Calculated properties

- erbium orthoaluminate (Pnma, orthorhombic): DD-RSH-CAM (remark: 4f levels left out) calculated band-gap energy 9.2 eV
- Rh₄Zn₃Ge (P4/mmm, tetragonal): r2SCAN ΔEf -0.6 eV/atom
- Mg₂ZnS₃ (Cc, monoclinic): AMSET without the carriers' screening of phonons (r2SCAN's bands fitted to HSE06's, with spin-orbit coupling) AMSET-calculated electron mobility μe at 600 K 49 cm²/(V s), n-type PF_max at 600 K calculated with AMSET 3.0 μW/(cm K²), S (AMSET, ne = 10¹⁹ cm⁻³, T = 600 K) -209 μV/K, zT_max (n-type, 600 K, assumed κ_lat) 0.15, AMSET-calculated n-type mobility at 600 K along the axis with the second-highest mobility 47 cm²/(V s), polar optical phonon scattering rate of electrons in the pure crystal at 600 K 128.1 per ps
- Zr8C5 (R-3m): r2SCAN ωp,mid/ωp,max (principal values) 1, α_sol (flat surface) 51 %, daylight transmittance at a film thickness of 10 nm 37 %, plasmonic quality factor −ε1/ε2 at 633 nm 0.00, reflectance at 633 nm 45 %, polarised reflectance contrast ΔR at 633 nm 6 points
- LaPtI (P-3m1, trigonal): r2SCAN bulk elastic modulus 18 GPa
- Cd2SnO4 (Pbam): HSE06 net magnetic moment μ 0.0 Bohr magnetons per atom
- YIr2B2C (I4/mmm): r2SCAN mean atomic volume 12 A^3/atom
- TaPt (P4/mmm, tetragonal): G0W0 from r2SCAN inelastic lifetime τ of 2 eV electrons in the G0W0 approximation 8.1 fs, hot-electron inelastic mean free path at 2 eV calculated with G0W0 5.4 nm, hot-electron inelastic mean free path at 5 eV calculated with G0W0 1.2 nm, inelastic lifetime τ of 2 eV holes in the G0W0 approximation 6.9 fs, G0W0 hole inelastic mean free path at 2 eV 4.2 nm
- BiTeO₄ (Cc, monoclinic): r2SCAN+rVV10 net magnetic moment μ 0.0 Bohr magnetons per atom
- ScNbNi₂Pb₂ (R3m, rhombohedral): r2SCAN calculated band-gap energy 0.5 eV
- Ag₂ZnGeTe₄ (I-4, tetragonal): HSE06 calculated minimum direct energy gap 0.88 eV
- PbTi₂O₆ (Pbcn, orthorhombic): HSE06 static relative permittivity 41